Simulation summary

B2GP-PLYP-D3(BJ)//ωB97X-D3(BJ) predicts that gaseous GaCl3(OMe2) (name: trichloro(dimethyl ether)gallium) (remark: not checked against measurements) has an IE_v of 10.89 eV, an AIE of 10.15 eV, an adiabatic electron affinity for forming the anion as weakly bound fragments of 1.01 eV and a vertical electron detachment energy of the weakly bound anionic fragment complex of 3.38 eV.
PBE0-D3(BJ)//ωB97X-D3(BJ) predicts that gaseous AlH(SMe) (name: hydrido(methanethiolato)aluminium) (remark: not checked against measurements) has an IE_v of 7.76 eV, an AIE of 7.00 eV, a vertical electron affinity of 1.01 eV, an electron affinity E(optimized neutral) − E(optimized anion) of 1.43 eV and a negative-ion vertical detachment energy of 1.71 eV.
ωB97M-V//ωB97X-D3(BJ) predicts that gaseous Nb(OH) (name: hydroxoniobium) (remark: not checked against measurements) has an IE_v of 6.72 eV, an AIE of 6.47 eV, a vertical electron affinity of 0.70 eV, an electron affinity E(optimized neutral) − E(optimized anion) of 0.74 eV and a negative-ion vertical detachment energy of 0.76 eV.
r2SCAN-D4//ωB97X-D3(BJ) gives gaseous IrH(PF3)3 (name: hydridotris(trifluorophosphine)iridium) (remark: not checked against measurements) an IE_v of 8.88 eV, an AIE of 8.34 eV, a vertical electron affinity of 1.27 eV, an electron affinity E(optimized neutral) − E(optimized anion) of 2.26 eV and a negative-ion vertical detachment energy of 3.24 eV.
PBE0-D3(BJ)//ωB97X-D3(BJ) gives gaseous HfCl (name: hafnium monochloride) (remark: not checked against measurements; includes a large, rough spin-orbit shift) an IE_v of 7.05 eV, an AIE of 6.92 eV, an electron affinity E(optimized neutral) − E(optimized anion) of 0.51 eV and a negative-ion vertical detachment energy of 0.65 eV.
r2SCAN-D4//ωB97X-D3(BJ) predicts that gaseous In(SiH3)2 (name: bis(silyl)indium) (remark: not checked against measurements) has an IE_v of 6.97 eV, an AIE of 6.15 eV, a vertical electron affinity of 1.20 eV, an electron affinity E(optimized neutral) − E(optimized anion) of 1.94 eV and a negative-ion vertical detachment energy of 2.39 eV.
r2SCAN-D4//ωB97X-D3(BJ) predicts that gaseous HOF (name: hypofluorous acid) (remark: not checked against measurements) has an IE_v of 12.61 eV, an AIE of 12.35 eV, an adiabatic electron affinity for forming the anion as weakly bound fragments of 2.85 eV and a vertical electron detachment energy of the weakly bound anionic fragment complex of 4.35 eV.
B2GP-PLYP-D3(BJ)//ωB97X-D3(BJ) gives gaseous ReOF5 (name: pentafluorooxorhenium) (remark: not checked against measurements) an IE_v of 14.81 eV, an AIE of 12.89 eV, a vertical electron affinity of 3.88 eV, an electron affinity E(optimized neutral) − E(optimized anion) of 4.32 eV and a negative-ion vertical detachment energy of 4.63 eV.
PBE0-D3(BJ)//ωB97X-D3(BJ) predicts that gaseous CHCl3 (name: trichloromethane) has an IE_v of 11.06 eV and an AIE of 10.89 eV.
B2GP-PLYP-D3(BJ)//ωB97X-D3(BJ) predicts that gaseous GaH2Ph (name: dihydrido(phenyl)gallium) (remark: not checked against measurements) has an IE_v of 9.28 eV, an AIE of 8.95 eV, a vertical electron affinity of 0.17 eV, an electron affinity E(optimized neutral) − E(optimized anion) of 0.32 eV and a negative-ion vertical detachment energy of 0.89 eV.
PBE0-D3(BJ)//ωB97X-D3(BJ) gives gaseous Sn(SiH3) (name: (silyl)tin) (remark: not checked against measurements) an IE_v of 7.25 eV, an AIE of 7.16 eV, a vertical electron affinity of 1.49 eV, an electron affinity E(optimized neutral) − E(optimized anion) of 1.59 eV and a negative-ion vertical detachment energy of 1.64 eV.
B2GP-PLYP-D3(BJ)//ωB97X-D3(BJ) gives gaseous AuCl(PF3) (name: chloro(trifluorophosphine)gold) (remark: not checked against measurements) an IE_v of 10.37 eV, an AIE of 10.24 eV, a vertical electron affinity of 0.25 eV, an electron affinity E(optimized neutral) − E(optimized anion) of 0.96 eV and a negative-ion vertical detachment energy of 3.79 eV.
B2GP-PLYP-D3(BJ)//ωB97X-D3(BJ) gives gaseous InMe2(CF3) (name: dimethyl(trifluoromethyl)indium) (remark: not checked against measurements) an IE_v of 9.74 eV, an AIE of 8.40 eV, a vertical electron affinity of 0.12 eV, an electron affinity E(optimized neutral) − E(optimized anion) of 0.90 eV and a negative-ion vertical detachment energy of 1.78 eV.
B2GP-PLYP-D3(BJ)//ωB97X-D3(BJ) gives gaseous Y(OMe)3 (name: trimethoxoyttrium) (remark: not checked against measurements) an IE_v of 9.09 eV, an AIE of 8.77 eV, a vertical electron affinity of 0.22 eV, an electron affinity E(optimized neutral) − E(optimized anion) of 0.42 eV and a negative-ion vertical detachment energy of 0.63 eV.
B2GP-PLYP-D3(BJ)//ωB97X-D3(BJ) gives gaseous WO(NMe2) (name: (dimethylamido)oxotungsten) (remark: not checked against measurements; spin-contaminated) an IE_v of 7.79 eV.
PBE0-D3(BJ)//ωB97X-D3(BJ) predicts that gaseous IrO(OH) (name: hydroxooxoiridium) (remark: not checked against measurements) has an IE_v of 9.66 eV, an AIE of 9.62 eV, a vertical electron affinity of 1.35 eV, an electron affinity E(optimized neutral) − E(optimized anion) of 1.95 eV and a negative-ion vertical detachment energy of 2.35 eV.